{"compound": "orthorhombic ScTiRu", "space_group": "Pmmm", "method": "PET-OMat-S (machine-learned potential)", "lowest zone-center optical phonon frequency (negative if imaginary) [cm-1]": 88.05}
{"compound": "monoclinic ordered Zn0.8Hg0.2O", "space_group": "C2/m", "method": "SevenNet-0 (machine-learned potential)", "lowest zone-center optical phonon frequency (negative if imaginary) [cm-1]": -51.17}
{"compound": "monoclinic Co2Pd3Pt4", "space_group": "C2/m", "method": "EAM (force field)", "lowest zone-center optical phonon frequency (negative if imaginary) [cm-1]": 90.72}
{"compound": "monoclinic ZrScAg8", "space_group": "C2/m", "method": "r2SCAN meta-GGA", "lowest zone-center optical phonon frequency (negative if imaginary) [cm-1]": 40.26}
{"compound": "monoclinic FePdSe4", "space_group": "P21/c", "method": "r2SCAN meta-GGA", "lowest zone-center optical phonon frequency (negative if imaginary) [cm-1]": 84.96}
{"compound": "BaLa2O4", "space_group": "Fd-3m", "method": "MACE-MPA-0 (machine-learned potential)", "lowest zone-center optical phonon frequency (negative if imaginary) [cm-1]": 67.91}
{"compound": "cubic MnNi3S4", "space_group": "P-43m", "method": "PET-OMat-S (machine-learned potential)", "lowest zone-center optical phonon frequency (negative if imaginary) [cm-1]": 110.8}
{"compound": "orthorhombic HgZn2Te3", "space_group": "Imm2", "method": "SG4", "lowest zone-center optical phonon frequency (negative if imaginary) [cm-1]": 29.43}
{"compound": "monoclinic Ta3MnO8", "space_group": "Cm", "method": "PET-OMat-S (machine-learned potential)", "remark": "not the ground state", "lowest zone-center optical phonon frequency (negative if imaginary) [cm-1]": 69.30}
{"compound": "monoclinic NaBiSn2O6", "space_group": "C2/m", "method": "GGA-PBEsol", "lowest zone-center optical phonon frequency (negative if imaginary) [cm-1]": -49.00, "orientationally averaged electronic relative permittivity εr,∞": 4.576, "static refractive index n(0) averaged over directions": 2.139}
{"compound": "tetragonal TaRu5CoAl5", "space_group": "I-4m2", "method": "GGA-PBEsol", "lowest zone-center optical phonon frequency (negative if imaginary) [cm-1]": 117.5}
{"compound": "tetragonal Ti8Re", "space_group": "I4/mmm", "method": "r2SCAN meta-GGA", "lowest zone-center optical phonon frequency (negative if imaginary) [cm-1]": -109.0}
{"compound": "tetragonal AgIn3Sb2Te2", "space_group": "P-4m2", "method": "GGA-PBEsol", "lowest zone-center optical phonon frequency (negative if imaginary) [cm-1]": 28.69}
{"compound": "cubic USi3", "space_group": "Pm-3m", "method": "HSE06 hybrid DFT", "lowest zone-center optical phonon frequency (negative if imaginary) [cm-1]": 190.4}
{"compound": "triclinic ordered Ge2Si2H3Cl5", "space_group": "P-1", "method": "rVV10", "lowest zone-center optical phonon frequency (negative if imaginary) [cm-1]": 34.95}
{"compound": "tetragonal ZnY2GeN4", "space_group": "I-42m", "method": "DFT-LDA", "lowest zone-center optical phonon frequency (negative if imaginary) [cm-1]": 147.9}
{"compound": "rhombohedral CaCdC2O6", "space_group": "R-3", "method": "r2SCAN meta-GGA", "lowest zone-center optical phonon frequency (negative if imaginary) [cm-1]": 94.22, "orientationally averaged electronic relative permittivity εr,∞": 2.868, "static refractive index n(0) averaged over directions": 1.693, "ne − no": -0.200}
{"compound": "tetragonal Ba2Fe2OSe2Cl2", "space_group": "I4/mmm", "method": "CHGNet 0.3.0 (machine-learned potential)", "lowest zone-center optical phonon frequency (negative if imaginary) [cm-1]": 50.83}
{"compound": "NaLiCa2I6", "space_group": "R3", "method": "PET-OMat-S (machine-learned potential)", "lowest zone-center optical phonon frequency (negative if imaginary) [cm-1]": 36.56}
{"compound": "monoclinic C10H6B2F4N4", "space_group": "C2/m", "system": "external pressure of 6 GPa", "method": "r2SCAN+D3(BJ)", "lowest zone-center optical phonon frequency (negative if imaginary) [cm-1]": 101.4}
{"compound": "tetragonal Ti2FeIr2PdTl2", "space_group": "P-4m2", "method": "HSE06 hybrid DFT", "lowest zone-center optical phonon frequency (negative if imaginary) [cm-1]": 74.90}
{"compound": "tetragonal YOs2Ge2", "space_group": "I4/mmm", "method": "r2SCAN meta-GGA", "lowest zone-center optical phonon frequency (negative if imaginary) [cm-1]": 95.80}
{"compound": "hexagonal WTiS4", "space_group": "P-6m2", "method": "rev-vdW-DF2", "lowest zone-center optical phonon frequency (negative if imaginary) [cm-1]": 29.21}
{"compound": "cubic MoRhCoCu", "space_group": "F-43m", "method": "MACE-MPA-0 (machine-learned potential)", "remark": "not the ground state", "lowest zone-center optical phonon frequency (negative if imaginary) [cm-1]": 158.5}
{"compound": "cubic W2AuSe4", "space_group": "Fd-3m", "method": "PET-OMat-S (machine-learned potential)", "lowest zone-center optical phonon frequency (negative if imaginary) [cm-1]": -185.1}
{"compound": "hexagonal Nb6CuP2", "space_group": "P-62m", "method": "PET-MAD-S 1.6 (machine-learned potential)", "lowest zone-center optical phonon frequency (negative if imaginary) [cm-1]": -57.95}
{"compound": "tetragonal Fe3Zn", "space_group": "I4/mmm", "method": "MACE-MPA-0 (machine-learned potential)", "remark": "doubtful: it relaxed to a cell whose proportions differ from the given one's by over 8%", "lowest zone-center optical phonon frequency (negative if imaginary) [cm-1]": 134.8}
{"compound": "PtRuCu2Al6", "space_group": "P3m1", "method": "MACE-MPA-0 (machine-learned potential)", "lowest zone-center optical phonon frequency (negative if imaginary) [cm-1]": 70.79}
{"compound": "Li4UO5", "space_group": "I4/m", "system": "+2.25% biaxial strain in the (001) plane", "method": "MACE-MPA-0 (machine-learned potential)", "lowest zone-center optical phonon frequency (negative if imaginary) [cm-1]": 106.0}
{"compound": "hexagonal SnMg2F6", "space_group": "P-62m", "system": "uniaxial [0001] strain of -1%", "method": "GGA-PBEsol", "lowest zone-center optical phonon frequency (negative if imaginary) [cm-1]": 31.34, "orientationally averaged electronic relative permittivity εr,∞": 2.595, "static refractive index n(0) averaged over directions": 1.611, "ne − no": 0.018}
{"compound": "NaAg2VS3Se", "space_group": "Cm", "method": "GGA-PBEsol", "lowest zone-center optical phonon frequency (negative if imaginary) [cm-1]": 44.14}
{"compound": "H-type La2Si2O7", "system": "+1.5% [010] uniaxial strain, lateral dimensions fixed", "method": "GGA-PBEsol", "lowest zone-center optical phonon frequency (negative if imaginary) [cm-1]": 45.66, "orientationally averaged electronic relative permittivity εr,∞": 3.736, "static refractive index n(0) averaged over directions": 1.933, "measured": "unstrained La2Si2O7 (phase not stated): refractive index = 1.762 (at 589 nm, greatest principal value)"}